DFT results

CH$_{3}$OH* → CH$_{3}$O* + H* step on the (0001) facet of Ru precovered with 1.3 DMBD per nm², 1.59 nm² cell, dmbd: 2,3-dimethylbutadiene by r²SCAN+rVV10//rev-vdW-DF2 (remark: the same calculation in rev-vdW-DF2 missed its lab check on clean surfaces' barriers; any barrier to entering the layer is left out) => transition-state energy referenced to the vapor-phase reactant -0.17 eV
the reaction MoO2I2* → MoO2I* + I* on Mo(321) precovered with 12.6 NH per nm², 1.11 nm² cell by r²SCAN+rVV10//rev-vdW-DF2 (remark: the same calculation in rev-vdW-DF2 missed its lab check on clean surfaces' barriers) => transition-state energy referenced to the vapor-phase reactant -4.13 eV, TS energy shift, covered minus clean surface, gas-referenced 3.51 eV
the reaction N2H4* → 2 NH2* on Ir(111) precovered with 2.5 Me-amd per nm², 1.61 nm² cell, Me-amd: N,N'-dimethylacetamidinate by RPBE//rev-vdW-DF2 (remark: any barrier to entering the layer is left out) => transition-state energy referenced to the vapor-phase reactant 0.28 eV